Calculated properties

With DFT (PBEsol), we obtain for YMgIn (space group P-62m) a phonon contribution to the resistivity at room temperature along the best-conducting axis of 23.96 μΩ·cm, a resistivity anisotropy ρ_max/ρ_min of 2.56, a Ziman resistivity ρe-ph at T = 77 K of 7.28 μΩ·cm, a temperature coefficient of resistivity (TCR) due to electron-phonon scattering at room temperature of 0.35 % per K, a Drude transport lifetime τtr at room temperature of 43.5 fs and a PBEsol plasma energy of 1.67 eV.

With DFT (PBEsol), we obtain for Li₂PtP (space group R3m) a phonon contribution to the resistivity at room temperature along the best-conducting axis of 13.20 μΩ·cm, a resistivity anisotropy ρ_max/ρ_min of 19.35, a Ziman resistivity ρe-ph at T = 77 K of 3.34 μΩ·cm, a temperature coefficient of resistivity (TCR) due to electron-phonon scattering at room temperature of 0.367 % per K, a Drude transport lifetime τtr at room temperature of 7.4 fs and a PBEsol plasma energy of 5.86 eV.